Calculated properties

Formula & Symmetry & Case & Theory & Result \\
\hline
LaCoIrO$_6$ (lanthanum cobalt iridium oxide) & P312 & for T = 600 K & r2SCAN+U & lattice thermal conductivity along the a axis 2.9 W m-1 K-1; lattice thermal conductivity along the b axis 2.9 W m-1 K-1; lattice thermal conductivity along the c axis 2.5 W m-1 K-1 \\
Rb$_2$NaAl$_3$F$_{12}$ (rubidium sodium aluminum fluoride) & P2$_1$/m & for T = 300 K & r2SCAN meta-GGA & κ$_{lat}$ 1.5 W m-1 K-1; isotopically pure lattice thermal conductivity 1.5 W m-1 K-1; κ$_L$ at 100 nm grain size 1.5 W m-1 K-1; phonon thermal diffusivity D$_{ph}$ 0.62 mm²/s; isochoric heat capacity per unit volume 2.47 MJ/(m³ K); heat-capacity-weighted anharmonic phonon linewidth as a percentage of frequency 4.0 \\
Cu$_2$MgCr$_4$S$_8$ (copper magnesium chromium sulfide) & R$\bar{3}$m & for T = 600 K & r2SCAN meta-GGA & lattice thermal conductivity along the a axis 1.4 W m-1 K-1; lattice thermal conductivity along the b axis 1.4 W m-1 K-1; lattice thermal conductivity along the c axis 1.4 W m-1 K-1 \\
Zn$_2$TeS & Cm & for T = 600 K & r2SCAN meta-GGA & lattice thermal conductivity along the a axis 4.4 W m-1 K-1; lattice thermal conductivity along the b axis 5.2 W m-1 K-1; lattice thermal conductivity along the c axis 4.5 W m-1 K-1 \\